Calculated properties

DD-PBE0 on HSE06 geometries run on HfO4Zr (Pc), La replacing Zr complexed with W replacing Hf, polar orthorhombic, Hf–Zr ordered on alternate (001) planes, defect charge -3, spin 1, roughly C1-symmetric finished: combined contribution of all hafnium atoms to the net spin magnetisation = 0.07 electrons, combined contribution of all lanthanum atoms to the net spin magnetisation = 0.01 electrons, combined contribution of all oxygen atoms to the net spin magnetisation = 0.45 electrons, combined contribution of all tungsten atoms to the net spin magnetisation = 1.51 electrons, combined contribution of all zirconium atoms to the net spin magnetisation = -0.03 electrons
PBEsol on HSE06 geometries run on baddeleyite-type HfO2, interstitial Rh atom, charge state 0, total spin 1/2, approximate point group C1 (remark: this charge is never the stable one) finished: combined contribution of all hafnium atoms to the net spin magnetisation = 0.01 electrons, combined contribution of all oxygen atoms to the net spin magnetisation = 0.29 electrons, combined contribution of all rhodium atoms to the net spin magnetisation = 0.70 electrons